With HSE06, we obtain for orthorhombic CuZnTeI (I212121) a magnetic moment of 0.0 μB per atom.

With r²SCAN+rVV10, we obtain for cubic bismuth telluride iodide (BiTeI) (F-43m) a calculated density of 6.44 g/cm³, a decomposition energy ΔEd (compound minus competing phases) of 19 meV/atom and a crystal binding energy relative to isolated atoms of 2.56 eV/atom. Experimentally, BiTeI (P3m1) has a density of 6.91 g/cm³.

Calculations on rhombohedral magnesium carbodiimide (MgCN2) (R-3m) with HSE06 (remark: without LO-TO splitting) yield an ω_max(Γ) of 2155 cm-1.

With r²SCAN+rVV10, we obtain for trigonal Li2AuTe2 (P-3m1) a mean atomic volume of 23 Å³/atom.

Calculations on trigonal Li2CuNbS4 (P31) with r2SCAN yield a calculated Kane parameter Ep for the transition across the lowest direct bandgap of 0.01 eV.

Calculations on tetragonal Tl2AgCuI4 (I-42m) (element: Cu) with PET-MAD, harmonic (on a structure that the potential relaxed and DFT didn't) yield a MLIP-predicted lowest ω_opt(Γ) (< 0 if imaginary) of 17 cm-1, an ω_max(Γ) (MLIP, no LO-TO splitting) of 134 cm-1, a minimum phonon frequency over cell-doubling q-points with a machine-learned interatomic potential (negative values denote imaginary frequencies) of 19 cm-1, a largest imaginary phonon frequency from a machine-learning potential (given as negative, 0 if none) of 0 cm-1, a MLIP maximum phonon frequency of 134 cm-1 and an average vibrational frequency calculated with a machine-learned force field of 61 cm-1.

With r2SCAN, we obtain for hexagonal Dy2Ga2As (P63/mmc) a calculated density of 8.11 g/cm³, a decomposition energy ΔEd (compound minus competing phases) of 26 meV/atom and a DOS(EF) of 0.29 per eV per atom.

With r2SCAN, we obtain for monoclinic Cu2CoRhO4 (P2/m) a mean atomic volume of 11 Å³/atom.